DFT results

Ba₃MoO₆ (R3̄); r²SCAN; lattice constant a 10.30 Å; lattice constant c 12.00 Å
PuSb (Fm-3m), (110) surface, 10.9 Å film; PBEsol+SOC; magnetic moment 2.37 μB/atom